DFT results

r²SCAN predicts that Na$_4$PdP$_2$S$_8$ [P$\bar{1}$] has a mean electron mass of 3.30 m_e.
r2SCAN+rVV10 predicts that C18H22CuN4O8S2 [P-1] has an other spins edge below the valence band top of 1.09 eV and an other spins edge above the conduction band bottom of 0.00 eV.
r2SCAN+rVV10 predicts that Zn$_2$InF$_8$ [P$\bar{1}$] has an elastic constant (C11) of 138 GPa, an elastic constant (C12) of 21.4 GPa, an elastic constant (C13) of 35.7 GPa, an elastic constant (C22) of 39.8 GPa, an elastic constant (C23) of 29.7 GPa and an elastic constant (C33) of 97.2 GPa.
r2SCAN+rVV10 predicts that CHF2KO4S2 [P21/c] has an elastic constant (C46) of -0.4 GPa.